Computed values

Formula	Symmetry	Case	Functional	Volume [Å³/atom]
NbVWS8	Cm	-	rev-vdW-DF2	27.0
MoCo	#166	+1.5% biaxial strain in the (0001) plane	EAM (force field)	14.3